{"compound": "NH₄BF₄", "space_group": "F4̄3m", "method": "r2SCAN, static, by perturbation theory", "static powder SHG coefficient [pm/V]": 0.19, "maximum co-polarised NLO coefficient d in the static limit [pm/V]": 0.25}
{"compound": "potassium tetrabromozincate", "space_group": "P2₁", "method": "r2SCAN, static, by perturbation theory", "static powder SHG coefficient [pm/V]": 0.44, "static second-harmonic d coefficient for like polarizations in the most favorable direction [pm/V]": 1.00}
{"compound": "Pb2GeF6", "space_group": "P31m", "method": "r2SCAN, static, by perturbation theory", "static powder SHG coefficient [pm/V]": 1.34, "static second-harmonic d coefficient for like polarizations in the most favorable direction [pm/V]": 2.68}
{"compound": "LiAlSnF₆", "space_group": "R3m", "method": "r2SCAN, static, by perturbation theory", "static powder SHG coefficient [pm/V]": 0.52, "static second-harmonic d coefficient for like polarizations in the most favorable direction [pm/V]": 0.79}
{"compound": "TiH₄As₂O₉", "space_group": "I4", "method": "r2SCAN, static, by perturbation theory", "static powder SHG coefficient [pm/V]": 4.83, "static second-harmonic d coefficient for like polarizations in the most favorable direction [pm/V]": 7.45}
{"compound": "LiTlTeO₃", "space_group": "R3m", "method": "r2SCAN, static, by perturbation theory", "static powder SHG coefficient [pm/V]": 10.43, "static second-harmonic d coefficient for like polarizations in the most favorable direction [pm/V]": 23.53}
{"compound": "15R-zinc sulphide", "method": "r2SCAN, static, by perturbation theory", "static powder SHG coefficient [pm/V]": 5.98, "static second-harmonic d coefficient for like polarizations in the most favorable direction [pm/V]": 11.46}
{"compound": "Rb2AgI3", "space_group": "P-62m", "method": "r2SCAN, static, by perturbation theory", "static powder SHG coefficient [pm/V]": 1.31, "maximum co-polarised NLO coefficient d in the static limit [pm/V]": 1.90}